First-principles data

Task: estimate the r2SCAN result for an O atom (of a hydroxyl; neighbours In at 2.12 Å (which has 6 O), In at 2.22 Å (5 O); H at 0.974 Å; 0.97 Å from the defect) at interstitial H (charge -1; as a hydroxyl; nearest metals In at 2.4 Å, In at 2.5 Å, Zn at 2.6 Å, Zn at 2.8 Å and Ga at 3.1 Å) in amorphous InGaZnO4 with a low mass density of 5.24 g cm⁻³ (remark: not checked against measurements; a learned potential made the glass; metals trap two of the electrons, and in HSE06 such forms are almost never as stable as charge +1; includes a lasting rearrangement of the glass; without the cell's charged background, about 0.2 eV higher per unit of positive charge; with the core hole its sign may differ).
Answer: initial-state ΔBE(O 1s) vs. the O mean in the defect-free film 0.02 eV and O 1s binding energy shift in the initial-state approximation, relative to the same atom without the defect 0.19 eV